Compound	Space group	System	Method	Result
CoPd₃Zr₂Si₄	C222	-	MS-B86bl	density of states within about 0.4 eV of the Fermi level 0.428 states/eV per atom; spin polarisation near the Fermi level 5.75 %; largest spin moment on one atom 1.125 μB; energy of mixing from Co2ZrSi2 and Pd2ZrSi2 in the I4/mmm structure 14.59 meV/atom
Ta4AlC3	P63/mmc	Pd substituting for Ta (6-fold site), 12.5% Pd	DFT-PBEsol	density of states within about 0.4 eV of the Fermi level 0.281 states/eV per atom
fluorite-type NiSi₂	-	rhenium at the nickel position, 1 out of 8	DFT (LDA)	density of states within about 0.4 eV of the Fermi level 0.283 states/eV per atom
BaCu₃O₄	Cmmm	aluminum at the copper position (site 2 of 2), 1 out of 12	DFT-r2SCAN	density of states within about 0.4 eV of the Fermi level 0.157 states/eV per atom; spin polarisation near the Fermi level 5.25 %; largest spin moment on one atom 0.520 μB
Ta₃Ti₂Tl₃	Amm2	-	DFT-r2SCAN	density of states within about 0.4 eV of the Fermi level 0.678 states/eV per atom
W₂TiMoSi₄	Pmm2	indium at the silicon position (next to 4 Mo, 6 Si and 2 W), 1 out of 16	r2SCAN+SOC	density of states within about 0.4 eV of the Fermi level 0.474 states/eV per atom
LaAg₈Zn₄	C2/m	neutral carbon in an interstitial position, 26-atom supercell	DFT-HSE06	density of states within about 0.4 eV of the Fermi level 0.300 states/eV per atom
PtAu₃In₂	C2/m	-	DFT (LDA)	density of states within about 0.4 eV of the Fermi level 0.319 states/eV per atom
La₄SbP₂Se	P2/m	-	DFT-PBEsol	density of states within about 0.4 eV of the Fermi level 0.314 states/eV per atom
Y2CoZn	P4/mmm	neutral Co-on-Zn antisite, 32-atom cell	DFT-r2SCAN	density of states within about 0.4 eV of the Fermi level 0.620 states/eV per atom; spin polarisation near the Fermi level 5.08 %; net spin moment of the cell 6.741 μB; largest spin moment on one atom 1.583 μB
TiTa2NbCo8	Pmm2	-	DFT-r2SCAN	density of states within about 0.4 eV of the Fermi level 1.073 states/eV per atom; spin polarisation near the Fermi level 1.14 %; largest spin moment on one atom 1.560 μB
Y₂IrPt₃Al₄	P4̄m2	neutral platinum antisite on the iridium site, 40-atom supercell	r2SCAN+SOC	density of states within about 0.4 eV of the Fermi level 0.498 states/eV per atom
TiMoN₂	P3̄m1	-	DFT-r2SCAN	density of states within about 0.4 eV of the Fermi level 0.395 states/eV per atom
ordered WSnS₃.₅Se₀.₅	Cm	-	r2SCAN+SOC	density of states within about 0.4 eV of the Fermi level 0.312 states/eV per atom
V₇Rh	Im3̄m	iridium at the rhodium position, 1 out of 4	HSE12	density of states within about 0.4 eV of the Fermi level 0.845 states/eV per atom
Ta2WGe6	C222	Bi substituting for Ge (next to 5 Ge, 2 Ta and 3 W), 1 in 24	DFT-PBEsol	density of states within about 0.4 eV of the Fermi level 0.354 states/eV per atom
CdSe	Fm3̄m	bismuth at the cadmium position, 1 out of 16	AM05	density of states within about 0.4 eV of the Fermi level 0.087 states/eV per atom
V₂MoSi	Ama2	neutral missing silicon atom, 32-atom supercell	r2SCAN+SOC	density of states within about 0.4 eV of the Fermi level 0.877 states/eV per atom
Nb₆FeRh	Pm3̄	neutral iron antisite on the rhodium site, 32-atom supercell	DFT-HSE06	density of states within about 0.4 eV of the Fermi level 0.505 states/eV per atom
Ca₃Mg₇Ag₄	C2/m	lead at the magnesium position (site 4 of 4), 1 out of 21	MS1	density of states within about 0.4 eV of the Fermi level 0.493 states/eV per atom
Lu₂ScHfN₄	Cmmm	-	DFT-HSE06	density of states within about 0.4 eV of the Fermi level 0.128 states/eV per atom
TiCu₇Al₅	C2	neutral missing copper atom (site 3 of 3), 26-atom supercell	HISS	density of states within about 0.4 eV of the Fermi level 0.262 states/eV per atom
B2 CoFe	-	aluminum at the cobalt position, 1 out of 16	DFT-r2SCAN	density of states within about 0.4 eV of the Fermi level 0.511 states/eV per atom; spin polarisation near the Fermi level -48.73 %; net spin moment of the cell 73.32 μB; largest spin moment on one atom 2.972 μB
A15 V₃Sn	-	silver at the vanadium position, 1 out of 24	r2SCAN-L	density of states within about 0.4 eV of the Fermi level 1.111 states/eV per atom
TaPtTe₅	Cmcm	-	rev-vdW-DF2	density of states within about 0.4 eV of the Fermi level 0.304 states/eV per atom
TaMo₂Si₆	C222	neutral missing molybdenum atom, 36-atom supercell	r2SCAN+SOC	density of states within about 0.4 eV of the Fermi level 0.291 states/eV per atom
Nb2CN	P-6m2	-	SOGGA	density of states within about 0.4 eV of the Fermi level 0.396 states/eV per atom
ordered Mg₀.₅Zn₁.₅La	P4/mmm	-	DFT-r2SCAN	density of states within about 0.4 eV of the Fermi level 0.708 states/eV per atom; elastic constant C11 50.30 GPa; elastic constant C12 37.33 GPa; elastic constant C13 47.80 GPa; elastic constant C44 28.51 GPa
Hf₂Ta₃Nb₂C₇	R3̄m	-	r2SCAN+rVV10	density of states within about 0.4 eV of the Fermi level 0.277 states/eV per atom
Pd₄Si	Fdd2	-	HSEsol	density of states within about 0.4 eV of the Fermi level 0.322 states/eV per atom
orthorhombic Co₂Si	-	copper at the silicon position, 1 out of 8	HISS	density of states within about 0.4 eV of the Fermi level 0.157 states/eV per atom; spin polarisation near the Fermi level 23.15 %; net spin moment of the cell 23.53 μB; largest spin moment on one atom 1.752 μB
ordered Ta₀.₇₅Nb₀.₂₅C	Pm3̄m	-	DFT-r2SCAN	density of states within about 0.4 eV of the Fermi level 0.319 states/eV per atom; energy of mixing from NbC and TaC in the Fm-3m structure 1.450 meV/atom